DFT results

Within GW (G0W0@PBE), Li2S (space group Fm-3m) (on the lattice of Li2Se) is found to have a calculated direct band gap of 5.218 eV.
HfWO4 (space group P4/mmm) was studied in DFT-LDA, where its D(E) averaged from about 0.2 eV below to about 0.2 eV above EF equals 0.771 states/eV per atom.
Within DFT (PBE), PbSi9 (space group R3m, #160) (under 6 GPa pressure) is found to have a (V − V0)/V0 of -6.625 %.
Within rSCAN, Co4NiSi10 (space group Immm, #71) is found to have a calculated band gap Eg of 0.0 eV.